Calculated properties

We ran HISS on HfCoAl₂(0 0 1) surface (Cmcm, #63) (slab thickness = 6.6 Å) and found that its density of states within about 0.2 eV of the Fermi level is 0.454 states/eV per atom. We ran r2SCAN+SOC on Pd₂PtGe₂ (Cmc2₁, #36) and found that its density of states within about 0.2 eV of the Fermi level is 0.330 states/eV per atom. When a (10-10) film of Fe3Sn (about 9 Å thick, with Ge for the outermost Sn) is calculated with r2SCAN, the density of states within about 0.2 eV of the Fermi level is 0.618 states/eV per atom, the spin polarisation near the Fermi level is -38.86 % and the largest spin moment on one atom is 2.838 μB. When the (10-10) surface of YPtNi (P-62m) (5.9 Å film) is calculated with r2SCAN+rVV10, the density of states within about 0.2 eV of the Fermi level is 0.876 states/eV per atom. When Y₅PtZn₄ (P4/mmm, #123) is calculated with LDA, the density of states within about 0.2 eV of the Fermi level is 0.878 states/eV per atom. When Hf₃Ir₃GaGe₂ (P6̄2m, #189) is calculated with HSEsol, the density of states within about 0.2 eV of the Fermi level is 0.280 states/eV per atom. When Pt7AlGe2 (I4/mmm) is calculated with PBEsol, the density of states within about 0.2 eV of the Fermi level is 0.451 states/eV per atom, the shear modulus (Hill average) is 61.69 GPa, the Young's modulus (Hill average) is 169.2 GPa, the elastic constant C11 is 289.6 GPa, the elastic constant C12 is 191.6 GPa and the elastic constant C13 is 194.8 GPa. We ran HISS on the (110) surface of Hf5Rh4Cu (P4/mmm) (9.2 Å film) and found that its density of states within about 0.2 eV of the Fermi level is 0.430 states/eV per atom.